Simulation summary

Within r²SCAN, MgLaScO₄ (#107) is found to have a computed band-gap energy of 3.21 eV. Within HSE06@PBE, InGa₃Te₂Se₂ (#156) (+2% uniaxial strain parallel to [0001]) is found to have a computed band-gap energy of 0.52 eV. rock-salt CsF ((001) biaxial strain, ε = +4.5%) was studied in GW (G0W0 from PBEsol), where its computed band-gap energy equals 7.98 eV. As measured, unstrained CsF (Fm-3m) has a band gap of 10.0 eV. Within GGA-PBE, GdHf₂Ge₂ (#139) is found to have a computed band-gap energy of 0.00 eV.